Computed values

Q: What does PBEsol at r2SCAN's lattice give for Sn_Zn-H_i in ZnO (charge +1, Cs symmetry, local vibrational mode: the highest of 4, mainly a stretch of O-H)?
A: The harmonic wavenumber is 3334 cm-1.

Q: What does r2SCAN+rVV10//rev-vdW-DF2 give for IrCl/Ir(111) (remark: the same calculation in rev-vdW-DF2 missed its lab check)?
A: The formation energy (against Ir(s), HCl(g) and H2(g)) is -0.05 eV.

Q: What does dielectric-dependent r2SCAN hybrid on r2SCAN geometries give for substitutional P on the Si site at a perfect screw dislocation in cubic SiC (F-43m) (Burgers vector 1/2⟨110⟩, line along ⟨110⟩, core structure: glide set, reconstructed with a double period, one defect per 12.3 Å of line) (remark: the same calculation in r2SCAN missed its lab check in Si)?
A: The binding energy to the dislocation (positive if they attract, charge +1) is 0.55 eV.

Q: What does r2SCAN-D4//PBE0-D3(BJ) give for the gas-phase reaction PCl2(NCO) → PCl2 + NCO (remark: not checked against measurements)?
A: The bond dissociation enthalpy at 298 K is 332.7 kJ/mol.

Q: What does PBE0-D3(BJ) give for the gas-phase reaction Al(CH2CHCH2)(C2H5)2 → Al(C2H5)2 + CH2CHCH2 (remark: not checked against measurements)?
A: The reaction enthalpy at 298 K is 277.9 kJ/mol and the reaction entropy at 298 K and 1 bar is 181 J/(mol K).

Q: What does binary-encounter-Bethe (BEB) theory on Hartree-Fock orbitals with an ωB97M-V threshold give for gaseous In(NHMe) (name: (methylamido)indium) (remark: not checked against measurements)?
A: The peak total electron-impact ionization cross section is 10.1 Å² and the electron energy at the peak of the ionization cross section is 71 eV.

Task: estimate the ωB97X-D3(BJ) result for gaseous SeMe(vinyl)⁻ (doublet, in loosely held pieces, anion of: methyl(vinyl)selenium) (remark: the ion is at best metastable).
Answer: shortest Se-C distance 1.885 Å

Task: estimate the CCSD(T)//ωB97X-D3(BJ) result for the formation of the TiH⁺/H⁻ ion pair in electron collisions with free TiH2 molecules (remark: not checked against measurements).
Answer: thermochemical threshold energy at 0 K 8.63 eV

Task: estimate the DFT-r2SCAN result for an In atom (bonded to 5 O; to 6 O without the defect; 2.81 Å from the defect) at an O vacancy (charge +2; the missing O was bonded to 2 In and 2 Zn; nearest metals In at 1.6 Å, Zn at 2.8 Å, In at 2.8 Å, Zn at 3.2 Å and Zn at 3.2 Å) in amorphous In-Zn oxide (In:Zn = 1:3) (remark: such values missed their lab check, which had only other elements; a learned potential made the glass; includes a lasting rearrangement of the glass).
Answer: quadrupole coupling C_Q of ¹¹⁵In -153 MHz and field-gradient asymmetry η 0.54

Q: What does r2SCAN ΔSCF on r2SCAN+rVV10 geometries give for a C atom (in C5H5; bonded to H and 2 C, and to Rh of the surface; one of 5 alike) of reacted MgCp2 (split into C5H5Mg (on Rh) and C5H5 (on Rh)) on bare Rh(111) (coverage 1.01 per nm²) (remark: not checked against measurements; other products may be lower)?
A: The core-level C 1s binding-energy shift (relative to C bonded to H, 2 C and Mg in gaseous MgCp2, after adding the adsorbate-free surface's work function) is -0.75 eV, the initial-state part of the C 1s shift (relative to C bonded to H, 2 C and Mg in gaseous MgCp2, after adding the adsorbate-free surface's work function) is 1.99 eV and the final-state (screening) part of the C 1s shift (relative to C bonded to H, 2 C and Mg in gaseous MgCp2, after adding the adsorbate-free surface's work function) is -2.74 eV.

Q: What does r2SCAN + Landauer transport give for Mo substituting for Si at the asymmetric 60° grain boundary (-9 3 4)/(-5 -1 20) in C11b MoSi2 (3.32 antisites per square nanometer, most stable of the structures examined) (remark: this method missed its lab check on pure metals' clean boundaries; sensitive to the cell, as the crystal has few channels)?
A: The specific resistance is 27.7 fΩ m², the mean electron reflection probability (incident from the (-9 3 4) grain) is 76.0 %, the mean electron reflection probability (incident from the (-5 -1 20) grain) is 79.6 % and the Landauer conductance per area is 0.02814 ×10¹⁵ S/m².

Task: estimate the DD-PBE0 result for oxygen vacancy in amorphous In–Ga–Zn–O (In:Ga:Zn = 1:3:2) (simulation cell of 168 atoms, sample ID 3) (remark: a learned potential made the glass; not checked against measurements; the highest saddle's energy is only estimated).
Answer: long-range migration barrier from the deepest site (charge +2) 1.32 eV